DFT results

- beta-Si3N4 (P63/m), P on Si's site next to P on Si's site, charge +1, spin 1/2, about C1 symmetry, nucleus: Si with 4 N at 1.72 to 1.73 Å, 2.89 Å from the atom with the most spin: HSE06 (remark: this charge is never the stable one; the isotropic part lacks core polarization) isotropic hyperfine constant a(²⁹Si) -73.8 MHz, b(²⁹Si) (A∥ = a + 2b) -4.96 MHz
- 4H-carborundum (#186), nearest-neighbor O$_\text{C}$–O$_\text{C}$ pair, 4H polytype, charge -1, spin 1/2, on the hexagonal site of C and the hexagonal site of C, about C1 symmetry, nucleus: Si with 3 C at 1.94 to 1.98 Å and 1 Si at 2.35 Å, 2.9 Å from the atom with the most spin: DD-PBE0 on HSE06 geometries (remark: the isotropic part lacks core polarization) isotropic hyperfine constant a(²⁹Si) -10.3 MHz, b(²⁹Si) (A∥ = a + 2b) -7.50 MHz
- diamond cubic elemental silicon (#227), nearest-neighbor Ga$_\text{Si}$–Ga$_\text{Si}$ pair, charge -1, spin 1/2, about D3d symmetry, nucleus: Si with 4 Si at 2.36 Å, 6.54 Å from the atom with the most spin, mean of 6 alike: HSE06 (remark: the isotropic part lacks core polarization) isotropic hyperfine constant a(²⁹Si) -0.28 MHz, b(²⁹Si) (A∥ = a + 2b) -0.35 MHz
- Si2N2O (Cmc21), Zn on Si's site, charge +1, spin 3/2, about C1 symmetry, nucleus: Si with 1 O at 1.61 Å and 3 N at 1.70 to 1.74 Å, 1.74 Å from the atom with the most spin, mean of 3 alike: HSE06 (remark: not fully relaxed; the isotropic part lacks core polarization) isotropic hyperfine constant a(²⁹Si) 10.0 MHz, b(²⁹Si) (A∥ = a + 2b) 0.16 MHz
- α-quartz silicon(IV) oxide (#154), nearest-neighbor Sn$_\text{Si}$–O$_\text{i}$ pair, charge +2, spin 1, about C1 symmetry, nucleus: Si with 4 O at 1.56 to 1.92 Å, 2.77 Å from the atom with the most spin: HSE06 (remark: the isotropic part lacks core polarization) isotropic hyperfine constant a(²⁹Si) -8.78 MHz, b(²⁹Si) (A∥ = a + 2b) -2.73 MHz
- HfSiO4 (I41/amd), vacancy of O next to interstitial H, charge 0, spin 1/2, about Cs symmetry, nucleus: Si with 4 O at 1.62 Å, 7.27 Å from the atom with the most spin: PBEsol on HSE06 geometries (remark: this charge is never the stable one; the isotropic part lacks core polarization) isotropic hyperfine constant a(²⁹Si) -18.1 MHz, b(²⁹Si) (A∥ = a + 2b) -0.86 MHz
- zinc-blende SiGe (F-43m), C on Si's site next to a vacancy of Si, an ordered alloy, charge +1, spin 1/2, about Cs symmetry, nucleus: Si with 4 Ge at 2.40 to 2.42 Å, 6.33 Å from the atom with the most spin: r2SCAN on HSE06 geometries (remark: sensitive to the k-mesh; the isotropic part lacks core polarization) isotropic hyperfine constant a(²⁹Si) -7.90 MHz, b(²⁹Si) (A∥ = a + 2b) -3.97 MHz